{"formula": "FeCo2Pt3", "sg": "C2/m", "case": "(010) surface, 5.7 Å film", "xc": "PBE", "net spin moment [Bohr magnetons per atom]": 1.4}
{"formula": "Ca2TiMn2O8", "sg": "C2/m", "xc": "PBE+U", "net spin moment [Bohr magnetons per atom]": 0.5}
{"formula": "cubic Mo4GaS8", "xc": "AM05", "net spin moment [Bohr magnetons per atom]": 0.0}
{"formula": "zirconium nitride (ZrN)", "case": "(10-10)-oriented film, about 8 Å thick, with vanadium in place of the outermost zirconium", "xc": "PBE", "net spin moment [Bohr magnetons per atom]": 0.1}